Computed values

Calculations on Ta₃NbO₁₀ (#8) with DFT-PBEsol yield a ΔH_mix relative to Ta₂O₅ (Cmmm) and Nb₂O₅ (Cmmm) of -0.292 meV per atom.

With PBE0+D3(BJ)-ATM, we obtain for TaNbO₅ (#12) (remark: doubtful: it includes the strain energy of another functional's geometry) a ΔH_mix relative to Ta₂O₅ (Cmmm) and Nb₂O₅ (Cmmm) of -0.244 meV per atom.